Relaxed structures from a DFT study of ZnEt2 adsorbed on Ge(110), with one H on each top Ge atom

They can include metastable forms and reference structures, such as a clean host or a free molecule. Learned potentials proposed many of the starting structures, and made any amorphous part.

A slab (C4Ge60H34Zn), relaxed in r2SCAN+rVV10 with the first 24 atoms held:
99
Lattice="11.9997 0 0 0 11.3135 0 0 0 34" pbc="T T F"
H 2 0.518 5
H 6 0.518 5
H 10 0.518 5
H 0 3.724 5
H 4 3.724 5
H 8 3.724 5
H 2 6.175 5
H 6 6.175 5
H 10 6.175 5
H 0 9.381 5
H 4 9.381 5
H 8 9.381 5
Ge 2 1.414 6.253
Ge 6 1.414 6.253
Ge 10 1.414 6.253
Ge 0 2.828 6.253
Ge 4 2.828 6.253
Ge 8 2.828 6.253
Ge 2 7.071 6.253
Ge 6 7.071 6.253
Ge 10 7.071 6.253
Ge 0 8.485 6.253
Ge 4 8.485 6.253
Ge 8 8.485 6.253
Ge 0 4.242 8.235
Ge 4 4.243 8.231
Ge 8 4.243 8.232
Ge 2 5.656 8.232
Ge 6 5.656 8.231
Ge 10 5.657 8.235
Ge 0 9.9 8.232
Ge 4 9.9 8.234
Ge 8 9.9 8.233
Ge 2 11.312 8.233
Ge 6 11.312 8.234
Ge 10 11.312 8.232
Ge 2.001 1.409 10.229
Ge 5.999 1.409 10.228
Ge 9.999 1.41 10.226
Ge -0.001 2.825 10.227
Ge 3.999 2.825 10.219
Ge 7.999 2.825 10.221
Ge 2 7.074 10.22
Ge 6 7.074 10.219
Ge 10 7.074 10.227
Ge 0.001 8.489 10.226
Ge 4 8.489 10.229
Ge 7.999 8.49 10.228
Ge 5.996 0.007 12.233
Ge -0.001 4.242 12.217
Ge 3.999 4.245 12.204
Ge 8.001 4.241 12.209
Ge 1.998 5.657 12.208
Ge 6.001 5.654 12.203
Ge 9.999 5.656 12.217
Ge 0.001 9.902 12.222
Ge 4.003 9.89 12.235
Ge 7.994 9.9 12.228
Ge 2.005 11.312 12.228
Ge 9.998 11.311 12.222
Ge 2.003 1.438 14.198
Ge 6 1.445 14.208
Ge 10 1.431 14.191
Ge 0 2.817 14.192
Ge 3.998 2.832 14.186
Ge 8.007 2.823 14.187
Ge 1.99 7.075 14.186
Ge 6.002 7.064 14.185
Ge 9.998 7.083 14.192
Ge 3.999 8.45 14.21
Ge 7.995 8.461 14.198
Ge 11.997 8.468 14.19
H 9.996 0.538 15.446
H 8.028 3.738 15.425
H 11.996 3.714 15.445
H 3.99 3.77 15.417
H 6.016 6.125 15.413
H 1.963 6.158 15.422
H 10.002 6.185 15.445
H 0.003 9.361 15.446
H 2.012 0.546 15.454
H 5.993 0.544 15.456
H 4.007 9.349 15.46
H 7.985 9.352 15.455
H 3.779 6.925 16.793
H 6.245 2.891 16.854
H 3.881 1.995 17.194
H 6.119 7.816 17.27
Zn 4.984 4.905 17.661
C 4.287 6.71 17.739
C 5.681 3.102 17.769
H 5.067 1.016 18.045
C 4.624 2.016 17.997
C 5.332 7.791 18.03
H 4.889 8.792 18.06
H 3.502 6.735 18.504
H 6.421 3.075 18.578
H 4.076 2.17 18.929
H 5.827 7.631 18.991

A slab (C4Ge60H34Zn), relaxed in r2SCAN+rVV10 with the first 24 atoms held:
99
Lattice="11.9997 0 0 0 11.3135 0 0 0 34" pbc="T T F"
H 2 0.518 5
H 6 0.518 5
H 10 0.518 5
H 0 3.724 5
H 4 3.724 5
H 8 3.724 5
H 2 6.175 5
H 6 6.175 5
H 10 6.175 5
H 0 9.381 5
H 4 9.381 5
H 8 9.381 5
Ge 2 1.414 6.253
Ge 6 1.414 6.253
Ge 10 1.414 6.253
Ge 0 2.828 6.253
Ge 4 2.828 6.253
Ge 8 2.828 6.253
Ge 2 7.071 6.253
Ge 6 7.071 6.253
Ge 10 7.071 6.253
Ge 0 8.485 6.253
Ge 4 8.485 6.253
Ge 8 8.485 6.253
Ge 10 0 8.235
Ge -0.001 4.243 8.232
Ge 3.999 4.243 8.235
Ge 8 4.243 8.233
Ge 2 5.655 8.234
Ge 6 5.655 8.233
Ge 10 5.655 8.232
Ge 0 9.898 8.235
Ge 3.999 9.9 8.232
Ge 8 9.899 8.233
Ge 1.999 11.312 8.232
Ge 6 11.312 8.231
Ge 2 1.416 10.221
Ge 5.999 1.416 10.219
Ge 9.999 1.416 10.227
Ge 0 2.832 10.226
Ge 4 2.831 10.23
Ge 7.999 2.832 10.228
Ge 2.001 7.065 10.229
Ge 5.998 7.066 10.227
Ge 9.998 7.066 10.226
Ge -0.001 8.481 10.227
Ge 3.999 8.482 10.221
Ge 7.999 8.482 10.222
Ge 1.997 -0.001 12.209
Ge 9.998 -0.001 12.218
Ge 0 4.246 12.221
Ge 4.002 4.231 12.238
Ge 7.994 4.243 12.227
Ge 2.005 5.655 12.229
Ge 5.995 5.66 12.229
Ge 9.997 5.655 12.222
Ge 3.999 9.901 12.209
Ge 7.999 9.897 12.211
Ge 11.999 9.898 12.218
Ge 6 11.311 12.204
Ge 1.987 1.418 14.186
Ge 6.003 1.408 14.186
Ge 9.998 1.427 14.192
Ge 3.998 2.79 14.214
Ge 7.994 2.805 14.197
Ge 11.996 2.813 14.189
Ge 2.002 7.093 14.199
Ge 6.001 7.094 14.204
Ge 10 7.088 14.192
Ge -0.001 8.473 14.193
Ge 4.001 8.482 14.189
Ge 8.004 8.477 14.189
H 1.952 0.5 15.422
H 6.022 0.469 15.413
H 10.002 0.531 15.446
H 0.002 3.705 15.445
H 5.996 6.188 15.448
H 9.996 6.194 15.447
H 4.002 9.41 15.431
H 8.017 9.388 15.431
H 11.997 9.37 15.446
H 4.004 3.686 15.467
H 7.984 3.696 15.454
H 2.008 6.199 15.454
H 3.811 1.091 16.758
H 6.291 8.391 16.952
H 3.908 7.477 17.093
H 6.111 1.988 17.372
C 4.261 0.875 17.733
Zn 4.956 10.381 17.692
C 5.654 8.581 17.824
C 4.59 7.486 17.949
H 5.035 6.486 18.008
C 5.285 1.957 18.088
H 4.837 2.956 18.099
H 3.43 0.9 18.448
H 6.328 8.543 18.688
H 3.975 7.617 18.842
H 5.727 1.794 19.074

A slab (C4Ge60H34Zn), relaxed in r2SCAN+rVV10 with the first 24 atoms held:
99
Lattice="11.9997 0 0 0 11.3135 0 0 0 34" pbc="T T F"
H 2 0.518 5
H 6 0.518 5
H 10 0.518 5
H 0 3.724 5
H 4 3.724 5
H 8 3.724 5
H 2 6.175 5
H 6 6.175 5
H 10 6.175 5
H 0 9.381 5
H 4 9.381 5
H 8 9.381 5
Ge 2 1.414 6.253
Ge 6 1.414 6.253
Ge 10 1.414 6.253
Ge 0 2.828 6.253
Ge 4 2.828 6.253
Ge 8 2.828 6.253
Ge 2 7.071 6.253
Ge 6 7.071 6.253
Ge 10 7.071 6.253
Ge 0 8.485 6.253
Ge 4 8.485 6.253
Ge 8 8.485 6.253
Ge 2 0 8.234
Ge 6 -0.001 8.233
Ge 9.999 -0.001 8.233
Ge 0 4.244 8.232
Ge 4 4.244 8.233
Ge 7.999 4.244 8.231
Ge 2 5.656 8.232
Ge 6 5.656 8.235
Ge 10 5.656 8.233
Ge 0 9.9 8.234
Ge 4 9.9 8.23
Ge 8 9.9 8.232
Ge 2 1.417 10.226
Ge 6 1.415 10.224
Ge 9.998 1.416 10.223
Ge -0.001 2.83 10.224
Ge 4.002 2.832 10.227
Ge 7.998 2.832 10.223
Ge 2 7.069 10.225
Ge 6 7.069 10.229
Ge 9.999 7.069 10.226
Ge 0 8.485 10.226
Ge 4 8.484 10.218
Ge 7.999 8.485 10.223
Ge 1.999 0 12.216
Ge 10 0.002 12.215
Ge 4.004 4.247 12.223
Ge 7.995 4.242 12.219
Ge 11.998 4.239 12.219
Ge 1.998 5.653 12.218
Ge 6.001 5.67 12.236
Ge 9.998 5.653 12.219
Ge -0.001 9.9 12.218
Ge 3.998 9.899 12.207
Ge 8.001 9.901 12.213
Ge 5.999 11.312 12.217
Ge 1.999 1.426 14.192
Ge 5.999 1.432 14.19
Ge 10 1.426 14.19
Ge -0.001 2.81 14.192
Ge 3.996 2.814 14.195
Ge 8.003 2.816 14.195
Ge 1.997 7.084 14.187
Ge 5.998 7.109 14.214
Ge 10 7.084 14.189
Ge -0.001 8.469 14.19
Ge 3.985 8.479 14.181
Ge 8.011 8.481 14.191
H 2.002 0.53 15.446
H 6 0.517 15.446
H 10.002 0.521 15.438
H -0.001 3.707 15.445
H 3.995 3.712 15.447
H 8.006 3.732 15.431
H 2.003 6.191 15.443
H 9.996 6.191 15.445
H -0.001 9.363 15.445
H 3.94 9.405 15.409
H 8.052 9.401 15.43
H 5.996 6.212 15.466
H 5.92 9.045 16.591
H 8.309 1.722 17.047
H 5.962 2.734 16.987
C 5.995 9.366 17.635
Zn 6.812 11.12 17.666
H 3.904 9.981 17.835
C 7.594 1.565 17.863
C 6.571 2.705 17.895
H 7.049 3.686 17.985
H 6.681 8.656 18.111
H 4.182 8.293 18.24
C 4.616 9.296 18.302
H 5.879 2.606 18.735
H 8.193 1.577 18.781
H 4.664 9.561 19.361

A slab (C4Ge60H34Zn), relaxed in r2SCAN+rVV10 with the first 24 atoms held:
99
Lattice="11.9997 0 0 0 11.3135 0 0 0 34" pbc="T T F"
H 2 0.518 5
H 6 0.518 5
H 10 0.518 5
H 0 3.724 5
H 4 3.724 5
H 8 3.724 5
H 2 6.175 5
H 6 6.175 5
H 10 6.175 5
H 0 9.381 5
H 4 9.381 5
H 8 9.381 5
Ge 2 1.414 6.253
Ge 6 1.414 6.253
Ge 10 1.414 6.253
Ge 0 2.828 6.253
Ge 4 2.828 6.253
Ge 8 2.828 6.253
Ge 2 7.071 6.253
Ge 6 7.071 6.253
Ge 10 7.071 6.253
Ge 0 8.485 6.253
Ge 4 8.485 6.253
Ge 8 8.485 6.253
Ge 9.999 0 8.236
Ge 0 4.245 8.227
Ge 4 4.245 8.232
Ge 8.001 4.243 8.236
Ge 2 5.657 8.233
Ge 6.002 5.657 8.235
Ge 10 5.657 8.233
Ge -0.001 9.899 8.235
Ge 4.001 9.899 8.233
Ge 8.001 9.899 8.234
Ge 2.001 11.311 8.233
Ge 6.001 11.311 8.228
Ge 2.001 1.413 10.223
Ge 6.001 1.415 10.214
Ge 10.001 1.413 10.232
Ge 0.001 2.828 10.212
Ge 4 2.83 10.223
Ge 8.001 2.829 10.231
Ge 2 7.073 10.224
Ge 6.004 7.07 10.229
Ge 9.998 7.068 10.228
Ge 4.002 8.484 10.224
Ge 8.003 8.489 10.229
Ge 11.998 8.487 10.229
Ge 2.003 -0.001 12.218
Ge 6 0.002 12.202
Ge 10.004 0.006 12.235
Ge 0.003 4.242 12.197
Ge 4 4.244 12.217
Ge 7.999 4.236 12.233
Ge 2.001 5.658 12.214
Ge 6.001 5.656 12.224
Ge 10 5.652 12.222
Ge 0.002 9.9 12.225
Ge 4.002 9.898 12.216
Ge 8.002 9.905 12.224
Ge 2.003 1.43 14.188
Ge 5.985 1.416 14.178
Ge 10.015 1.447 14.212
Ge 0.018 2.831 14.173
Ge 3.999 2.816 14.189
Ge 7.991 2.799 14.212
Ge 2.002 7.084 14.191
Ge 6 7.087 14.196
Ge 10.001 7.084 14.195
Ge 0.002 8.468 14.196
Ge 4 8.471 14.191
Ge 8.001 8.471 14.195
H 1.996 0.537 15.444
H 5.949 0.476 15.393
H 4.003 3.71 15.442
H 0.053 3.776 15.383
H 2.005 6.186 15.443
H 6.001 6.189 15.449
H 9.999 6.185 15.448
H 0.002 9.364 15.449
H 3.998 9.368 15.444
H 8.003 9.368 15.449
H 10.03 0.554 15.473
H 7.984 3.698 15.469
H 11.977 1.628 17.03
H 6.081 2.754 16.997
H 7.367 0.524 17.066
H 10.746 3.894 17.108
Zn 9.039 2.214 17.848
C 7.376 1.234 17.9
H 5.198 1.5 17.858
C 6.114 2.102 17.874
C 11.953 2.276 17.911
H 0.884 2.854 17.905
C 10.712 3.175 17.933
H 6.054 2.754 18.749
H 7.383 0.616 18.806
H 11.989 1.618 18.782
H 10.707 3.78 18.847
